{"formula": "Ga4Sb3As", "sg": "I-42m, tetragonal", "xc": "r²SCAN, of the electrons alone, at long wavelengths", "birefringence": 0.015, "refractive index": 3.813}
{"formula": "Al3Sc7(101) surface", "sg": "Immm, orthorhombic", "xc": "DFT (PBEsol)", "surface energy [J/m²]": 1.48}
{"formula": "ZrSiO4", "sg": "I41/amd", "measured": "thermal conductivity 0.0401 W/(cm K) (zircon, single crystal, in the basal plane, 318.7 K, natural crystal with some impurity), thermal conductivity 4.05 W/(m K) (zircon, single crystal, along c, 311 K, natural mineral, high vacuum apparatus)", "xc": "DFT (r2SCAN)", "lattice thermal conductivity along a at 300 K by the Boltzmann equation in r2SCAN [W/(m K)]": 20.14, "lattice thermal conductivity along b at 300 K by the Boltzmann equation in r2SCAN [W/(m K)]": 20.14, "lattice thermal conductivity along c at 300 K by the Boltzmann equation in r2SCAN [W/(m K)]": 24.12, "free path beyond which half of the heat is carried at 300 K by the Boltzmann equation in r2SCAN [nm]": 54.6, "mean lattice thermal conductivity with one isotope of each element at 300 K by the Boltzmann equation in r2SCAN [W/(m K)]": 21.89, "share of the heat-carrying phonons' scattering that is by four-phonon collisions at 300 K by the Boltzmann equation in r2SCAN [%]": 3.9}
{"formula": "SnCa3Te4", "sg": "R-3m, rhombohedral", "xc": "TASK", "theoretical band gap [eV]": 2.19}
{"formula": "AuBr2", "sg": "P-1", "xc": "r²SCAN+rVV10", "net magnetic moment [μB per atom]": 0.00}
{"formula": "ZnCd2S3", "sg": "Cmc21, orthorhombic", "case": "temperature: 600, bands: hse06, carriers: electrons, doping: 19", "xc": "strained cells' stresses (r²SCAN+rVV10)", "longitudinal modulus, as AMSET was given it [GPa]": 96}
{"formula": "In2Mg2Se5", "sg": "P-3m1, trigonal", "xc": "Boltzmann equation in r²SCAN+rVV10", "share of the lattice thermal conductivity that is tunnelling between modes at 300 K by the Boltzmann equation in r2SCAN [%]": 4.00, "mean width of the phonons, as a share of their frequency, at 300 K by the Boltzmann equation in r2SCAN [%]": 3.50}
{"formula": "fcc La", "sg": "Fm-3m", "case": "(100) surface", "xc": "DFT (r2SCAN)", "surface energy [J/m²]": 0.72}
{"formula": "cristobalite-like boron phosphate", "xc": "G0W0@r²SCAN", "theoretical excess of the least direct gap over the band gap by G0W0, before the exciton [eV]": 0.35}
{"formula": "AlFe5Mn2(11-20) surface", "sg": "R-3m, rhombohedral", "xc": "DFT (r2SCAN)", "work function [eV]": 4.39}
{"formula": "NbTiB4", "sg": "P6/mmm, hexagonal", "xc": "anisotropic Eliashberg theory in r²SCAN", "superconducting temperature by anisotropic Eliashberg theory in r2SCAN, with any correction for spin-orbit coupling [K]": 0.0}
{"formula": "Ga2Zn3CdAg2S8", "sg": "P1, triclinic", "xc": "DFT (r2SCAN)", "shear modulus [GPa]": 25, "Young's modulus [GPa]": 68}
{"formula": "TlAsO2", "sg": "Pca21, orthorhombic", "xc": "r²SCAN+rVV10", "density [g/cm³]": 7.08, "energy above competing phases [meV/atom]": -9, "cohesive energy [eV/atom]": 3.95}
{"formula": "Ta2Mn4O9", "sg": "P-3c1, trigonal", "xc": "DFT (r2SCAN)", "shear modulus [GPa]": 54, "Young's modulus [GPa]": 146}
{"formula": "HfV2O6", "sg": "Pbcn", "case": "temperature: 300", "xc": "Boltzmann equation in the hybrid HSE06", "mean width of the phonons, as a share of their frequency, in HSE06 at 300 K [%]": 2.2, "share of the lattice thermal conductivity that is tunnelling between modes at 300 K by the Boltzmann equation in HSE06 [%]": 20.24}
{"formula": "CsCl-type quicklime", "measured": "CaO (Fm-3m): formation enthalpy -635.5 kJ/mol (298.15 K)", "xc": "r²SCAN+rVV10", "formation energy [eV per atom]": -2.83}
{"formula": "Hf3CN2", "sg": "Immm", "xc": "r²SCAN, with independent particles", "film's extinction coefficient k at 365 nm": 0.69, "film's refractive index n at 365 nm": 1.98}
{"formula": "Al18Ni3Co5", "sg": "Cm, monoclinic", "xc": "DFT (r2SCAN)", "ratio of the second-greatest to the greatest of the three principal plasma energies": 0.76, "share of sunlight that a flat surface absorbs [%]": 50, "transmittance of daylight through a film 10 nm thick [%]": 22, "plasmonic quality −ε1/ε2 at 633 nm": 0.00, "reflectance at 633 nm [%]": 49, "contrast of the reflectance between polarisations at 633 nm [points]": 2}
{"formula": "Cd3Ni2Ho2", "sg": "Cmmm, orthorhombic", "xc": "DFT (r2SCAN)", "shear modulus [GPa]": 25, "Young's modulus [GPa]": 68}
{"formula": "Cd2MgTe3", "sg": "Imm2, orthorhombic", "xc": "at 0 K, r²SCAN+rVV10", "largest clamped Pockels coefficient r [pm/V]": 5.16, "largest clamped n³r [pm/V]": 84.9, "clamped n³r over the permittivity along the field in the best direction [pm/V]": 9.23}
{"formula": "Zn2CdMg2Te5", "sg": "I-4m2, tetragonal", "xc": "hybrid DFT (HSE06)", "theoretical band gap [eV]": 2.26}
{"formula": "Sc2Pt4GaGe", "sg": "Amm2", "xc": "DFT (r2SCAN)", "shear modulus [GPa]": 62, "Young's modulus [GPa]": 166}
{"formula": "Ga8Co3Y3", "sg": "Immm, orthorhombic", "xc": "r²SCAN, for the best-conducting or the mean polarisation", "remark": "above a zero of ε1 at 0.97 eV that is too damped to count", "energy of the lowest plasmon for the best-conducting or the mean polarisation [eV]": 14.69}
{"formula": "ScGaO3", "sg": "R-3", "case": "(01-12) surface", "xc": "DFT (r2SCAN)", "surface energy [J/m²]": 1.34}
{"formula": "orthorhombic iron tetraboride", "xc": "Meep, on r²SCAN", "wire-grid extinction ratio at 365 nm [dB]": 29.2, "wire-grid transmittance at 365 nm [%]": 65}
{"formula": "Hf2CaP3", "sg": "P-3m1, trigonal", "xc": "DFT (r2SCAN)", "net magnetic moment [μB per atom]": 0.00}
{"formula": "ZnMg2O3", "sg": "Immm, orthorhombic", "case": "temperature: 300", "xc": "Boltzmann equation in r²SCAN", "mean width of the phonons, as a share of their frequency, at 300 K by the Boltzmann equation in r2SCAN [%]": 1.89, "share of the lattice thermal conductivity that is tunnelling between modes at 300 K by the Boltzmann equation in r2SCAN [%]": 3.13}
{"formula": "cubic perovskite BaMoO3", "sg": "Pm-3m", "xc": "DFT (r2SCAN)", "net magnetic moment [μB per atom]": 0.00}
{"formula": "MgNa2SiO4", "sg": "Pc, monoclinic", "xc": "a photodiode's simulation (drift-diffusion, with HSE06's gap and AMSET on r²SCAN's bands)", "bandwidth-efficiency product [GHz]": 0.00}
{"formula": "Au4Pd15Mn", "sg": "P4/mmm, tetragonal", "xc": "r²SCAN, with independent particles", "film's extinction coefficient k at 193 nm": 1.46, "film's refractive index n at 193 nm": 1.10}
{"formula": "Sn2Te5", "sg": "R-3m, rhombohedral", "case": "temperature: 300", "xc": "r²SCAN+rVV10", "share of the heat-carrying phonons' scattering that is by four-phonon collisions at 300 K by the Boltzmann equation in r2SCAN [%]": 10.0, "rise in the lattice thermal conductivity in r2SCAN at 300 K with one isotope of each element [%]": 0.52}
{"formula": "barium zincate", "sg": "P3121, trigonal", "xc": "DFT (r2SCAN)", "remark": "without LO-TO splitting", "highest zone-center phonon frequency [cm⁻¹]": 628}